First-principles data

3C-SiC (space group F-43m), O on C's site next to a vacancy of Si, in its lowest form at each charge by DD-r²SCAN (remark: not checked against measurements) → lowest principal value of the elastic dipole (positive if it expands the crystal) (charge +1, Fermi level at the valence band top) -4.5 eV, middle principal value of the elastic dipole (positive if it expands the crystal) (charge +1, Fermi level at the valence band top) -2.0 eV, highest principal value of the elastic dipole (positive if it expands the crystal) (charge +1, Fermi level at the valence band top) 7.3 eV
α-Al2O3 (space group R-3c), S on O's site, in its lowest form at each charge by DD-r²SCAN (remark: not checked against measurements) → lowest principal value of the elastic dipole (positive if it expands the crystal) (charge 0) 16.2 eV, middle principal value of the elastic dipole (positive if it expands the crystal) (charge 0) 22.8 eV, highest principal value of the elastic dipole (positive if it expands the crystal) (charge 0) 31.9 eV
wurtzite GaN (space group P63mc), F on N's site next to Fe on Ga's site, in its lowest form at each charge by r2SCAN (remark: not checked against measurements) → lowest principal value of the elastic dipole (positive if it expands the crystal) (charge +1, Fermi level at the valence band top) 6.5 eV, middle principal value of the elastic dipole (positive if it expands the crystal) (charge +1, Fermi level at the valence band top) 10.0 eV, highest principal value of the elastic dipole (positive if it expands the crystal) (charge +1, Fermi level at the valence band top) 11.5 eV
ordered Hf0.5Zr0.5O2 (space group Pc), (Mg_{Hf}–W_{Hf}) defect complex, ordered alloy, lowest-energy configuration for each charge state by HSE06 (remark: the supercell may bias an open shell's anisotropy; not checked against measurements) → lowest principal value of the elastic dipole (positive if it expands the crystal) (charge -1, Fermi level at the valence band top) -6.6 eV, middle principal value of the elastic dipole (positive if it expands the crystal) (charge -1, Fermi level at the valence band top) -4.0 eV, highest principal value of the elastic dipole (positive if it expands the crystal) (charge -1, Fermi level at the valence band top) -1.0 eV